Computed values

Calculations on the bcc W(110) / one sheet of 2H-MoS2 / bcc W(110) junction (listed from the bottom up, matched at 6:5:6 surface cells, strained by up to 1.2%, each crystal's close-packed rows turned from the last one's by 19° then 19°, taking the sheet's zigzag rows) with r2SCAN+rVV10 (remark: an idealized interface) yield a net charge per unit area of the bottom W from Bader analysis of 4.1 e/nm², a net Bader charge per area of the 2H-MoS2 of -8.2 e/nm² and a Q_Bader/A of the upper W of 4.1 e/nm². Calculations on W adatom on a free-standing 1T-PtSe2 monolayer with a nearest-neighbour Se divacancy across the layer, one vacancy in the top and one in the bottom face (at its adsorption site) with r2SCAN+rVV10 yield a Bader effective charge of W, positive for electron loss of 1.33 e, a Hirshfeld moment on W of 0.51 μB, a N↑ − N↓ of 0 μB, a minimum W–Pt distance of 2.34 Å and a minimum W–Se distance of 2.50 Å. Calculations on the reaction SiH2Cl2(g) → SiHCl2* + H* (dissociative adsorption) at the two atoms of the upper terrace's last dimer (bare Si and bare Si) on clean vicinal Si(001)-2×1 with rebonded SB steps (slab model with a 4.73 nm² lateral cell) with transition-state theory on r2SCAN+rVV10 (remark: this method missed its lab check on barriers; the steps were kept buckled, though a level form with spins is lower in some methods) yield a lg(k/s⁻¹), adsorbed state → TS, at 800 °C of 10.1 and a lg(k/s⁻¹), adsorbed state → TS, at 1000 °C of 10.4. Calculations on the etch step (*Ge)2(*GeF)GeF → the surface without it + GeF2(g) (GeF2 leaving, with its neighbour's F; once the site has reacted with 1 F2) on clean germanium (100) surface with buckled Ge-Ge dimers and p(2×2) periodicity (periodic surface cell, 1.28 nm² in area) with HSE06-D3(BJ)//r2SCAN+rVV10 (remark: not checked against measurements; for the first to leave a perfect terrace; it's only for a move to another site) yield an energy of reaction to the adsorbed products, desorption energy not included of 2.35 eV. With r2SCAN+rVV10 on rev-vdW-DF2 geometries, we obtain for an ordered monolayer of the phosphonic acid C10H6F17O3P (R-PO(OH)2 → RPO3* + H2, R = 1H,1H,2H,2H-perfluorodecyl) on bare W(110) surface (2.36 molecules per square nanometre, with 1 in the computational cell) (remark: this kind of calculation missed its lab check; such changes were mostly too negative) a coating-induced work function change of -0.75 eV. Calculations on O on N's site in β-Si3N4 (P63/m) (charge -2, spin 1/2, on the N site with 3 Si at a mean 1.74 Å, about C1 symmetry, nucleus: Si with 3 N at 1.80 to 1.84 Å, 2.72 Å from the atom with the most spin) with HSE06 (remark: this charge is never the stable one; the isotropic part lacks core polarization) yield a ²⁹Si Fermi contact term of 135 MHz and an axial component b of the ²⁹Si hyperfine tensor (A∥ = a + 2b) of -16.7 MHz. With rev-vdW-DF2, we obtain for adsorbed AlCl3 on clean CoSi2(111) with a Si–Co–Si triple layer as the outermost layer (molecularly adsorbed at 0.91 per nm²) (remark: not checked against measurements) an E(adsorbate/surface) − E(surface) − ½E(Al2Cl6) of -0.90 eV. Calculations on SiF adsorbed on Pt(111) (slab area 1.29 × 10⁻¹⁴ cm² per cell) with rev-vdW-DF2 (remark: the surface itself rearranges; at best metastable in rev-vdW-DF2; may be far too high, as forms that rebuild the surface were set aside) yield a mean formation energy per adsorbate at 9.3 per nm², referenced to HF(g), SiH4(g) and H2(g) of -2.81 eV and a mean formation energy per adsorbate at 10.1 per nm², referenced to HF(g), SiH4(g) and H2(g) of -2.67 eV. With B2GP-PLYP-D3(BJ)//ωB97X-D3(BJ), we obtain for the BBr2 + H⁺ + 2e⁻ channel in the electron ionization of gas-phase BHBr2 (remark: not checked against measurements) a minimum energy thermochemically required for the reaction at 0 K of 17.90 eV. With optB88-vdW//r2SCAN+rVV10, we obtain for MoO2Cl2 adsorbed on a full inhibitor layer of CF3COOH (bound by CF3COOH + OH* → C2O2F3* + H2O; 3.4 per nm²), less one molecule per cell, on amorphous SiO2 with 4.1 OH/nm² (1.45 nm² of surface per supercell) (remark: not checked against measurements; one patch of a glass that a learned potential made; the slab has a lower form) an E_ads of the molecule (negative = bound) of -0.80 eV. With r2SCAN, we obtain for an interstitial ruthenium atom in monoclinic HfO2 (total magnetic moment 1 μB for q = -1 and 0 μB for q = -2) (remark: one charge is never the lowest (negative U); the host also self-traps holes; such barriers missed their lab check, and real ones can be far lower) an Eb (Marcus), hole capture, q = -2 of 2.37 eV. Calculations on PdY (Cmcm) with RPBE + Boltzmann transport (remark: the same calculation in r2SCAN missed its lab check) yield an electron-phonon resistivity at 373 K along [100] of 19.3 μΩ-cm, an electrical resistivity due to phonon scattering at 373 K, current along b of 31.5 μΩ-cm, an electron-phonon resistivity at 373 K along [001] of 13.1 μΩ-cm and a direction-averaged phonon-limited resistivity at 373 K of 18.8 μΩ-cm.